Simulation summary

Within PET-MAD-S 1.6 (machine-learned potential), ZrTi2Ru3 (No. 123) is found to have a formation energy of -0.78 eV per atom.
Pd2Ni2Zn3 (10-11) (No. 166) (7.0 Å slab) was studied in HSEsol (remark: doubtful: it includes the strain energy of another functional's geometry), where its surface energy σ equals 1.76 J/m^2.
Mg2Pd4Pt2B (No. 139) was studied in LAK (remark: doubtful: it includes the strain energy of another functional's geometry), where its formation energy equals -0.58 eV per atom.
In_Ag (4-fold site) in Sr2Ag3ZnAl4 (No. 21) (1 in every 9 substituted) was studied in HSE, where its energy of substitution equals -0.30 eV.
Hf2TaMoSi2 (No. 31) was studied in r²SCAN, where its a equals 3.525 angstrom, its b lattice parameter equals 6.944 angstrom, its cell length c equals 8.308 angstrom, its ρ_calc equals 11.27 g/cc, its avg. NN distance rNN equals 2.608 angstrom and its minimum interatomic distance equals 2.533 angstrom.
Within HSE, Ti2Pt3Zn2 (No. 166) is found to have a D(E) averaged from about 0.4 eV below to about 0.4 eV above EF of 0.388 states/eV per atom.
La7LuSi8O28 (No. 1) was studied in HSE (remark: doubtful: it includes the strain energy of another functional's geometry), where its mixing enthalpy with respect to P43212 Lu2Si2O7 and P43212 La2Si2O7 equals 9.359 meV/atom.
Ru5Rh (100) (No. 12) (12.3 Å slab) was studied in GGA-PBEsol, where its surface energy σ equals 3.48 J/m^2.